Simulation summary

crystal	case	method	remark	result
SiO₂(101) surface (α-cristobalite) bearing 4.9 OH/nm² as single silanols	reaction O-SiH(NMe2)2* + O3 → O-SiH(NMe2)(NMeCH2-OOOH)* (oxidant's insertion; following O-H* + SiH(NMe2)3 → O-SiH(NMe2)2* + HNMe2; the grafted Si is bonded to one O of the surface), 1.63 nm² cell	RPBE//r²SCAN+rVV10	not checked against measurements; an electron probably moves on adsorption; the surface has already gained unpaired spins	adsorption energy before reaction (negative if bound) -0.14 eV
Si(100)-(2×1), with one Cl on each dimer atom	etch step Cl2(g) → Cl (held as an anion, near the surface but with no covalent bond to it) + Cl (on the site's own Si and its neighbour Si), with the surface's Si-Si parted (the first reaction of Cl2 near the Si-Si back bond of (*Si)2(*SiCl)SiCl), 1.18 nm² cell	r²SCAN+rVV10	not checked against measurements	adsorption energy before reaction (negative if bound) -0.18 eV; reaction energy (from the separated reactants to the product) -0.27 eV
otherwise H-covered Si(001)-2×1	reaction SiH3CH3(g) → SiH2CH3* + H* (dissociative adsorption) at the two atoms of one dimer (bare Ge and bare Ge), 2.36 nm² cell	rev-vdW-DF2//r²SCAN+rVV10	not checked against measurements	adsorption energy before reaction (negative if bound) -0.41 eV; reaction energy (from the separated reactants to the product) -1.56 eV